| Formula | Space group | Functional | Result |
|---|---|---|---|
| MnSrF6 | R-3m | r²SCAN+U | depth of the opposite-spin VBM below the overall VBM 0.06 eV; fully spin-polarised energy range at the bottom of the conduction band 0.68 eV |
| BaLi2Br4 | I-42d | r²SCAN+rVV10 shifted to the HSE06 gap | n∞ 1.76; ε∞ 3.09; RI at 589 nm 1.79; long-wavelength birefringence 0.004; refractive-index anisotropy at 589 nm 0.005; Abbe number Vd 36 |
| UNaBrCl4 | C2/m | r²SCAN+U | Br NQCC (absolute value) 104 MHz; highest ν_NQR(Br) 52.8 MHz |
| TlIn5Cl6 | C2/m | r²SCAN+rVV10 | Tl-site Vzz 13.9 ×10²¹ V/m²; asymmetry parameter η of the Tl EFG tensor 0.48 |
| C8H20AuF6N4P | C2/m | r²SCAN+rVV10 | electron effective mass mn* (density of states) 5.0 m0; NC (300 K) 2.8e+20 per cm³; energy separation between the two lowest conduction bands 1.46 eV; effective mass (holes) 5.2 m0; density-of-states mass md* for holes 5.4 m0; valence-band effective DOS at 300 K 3.2e+20 per cm³ |
| LiCaCoF6 | C2/c | r²SCAN+U | electron effective mass mn* (density of states) 30 m0; NC (300 K) 4.1e+21 per cm³; gap to the next-higher conduction band in the same spin channel 0.20 eV; effective mass (holes) 12 m0; density-of-states mass md* for holes 8.7 m0; valence-band effective DOS at 300 K 6.4e+20 per cm³ |
| LiNbRuSn | F-43m | HSE | computed min. direct gap 1.74 eV; computed SOC-corrected band gap 0.99 eV; computed Eg^dir (with SOC) 1.62 eV |
| MoCaKCl6 | P-31c | r²SCAN+U+rVV10 | avg. Bader charge (K) 0.87 e; avg. Bader charge (Ca) 1.60 e; avg. Bader charge (Mo) 1.76 e; avg. Bader charge (Cl) -0.71 e |